DFT results

At the PBEsol ΔSCF on r²SCAN+rVV10 geometries level, a surface Hf atom (bonded to 6 O, and to C of the adsorbate; 0.9 Å below the adsorbate-free surface's top heavy atom; one of 2 alike) beside the adsorbed product of the step CCTBA → CO* + C11H10Co2O5* (CCTBA dissociates at its Co-C bond) on bare monoclinic-phase HfO2 (-111) substrate (0.76 nm⁻² coverage) (remark: its lab check passed, but had no case like this; the product may have lower forms; less sure, as electrons probably drifted into a level that the hole pulls down; less sure for a transition metal in a compound) shows a ΔE_B(Hf 4f7/2) relative to the substrate line of -0.15 eV.